Simulation summary

r²SCAN predicts that ordered CuI0.5Br0.5 (P-4m2) (remark: doubtful: it includes the strain energy of another functional's geometry) has a mixing energy relative to CuBr and CuI in the F-43m structure of 7.621 meV per atom.